Simulation summary

We ran HSE06+D3(BJ) on SnZrTi2S8 [Cm] (remark: doubtful: the cell and its end members may not have kept one structure) and found that its formation energy referenced to the P3m1 phases of TiSnS4 and TiZrS4 is 34.32 meV per atom.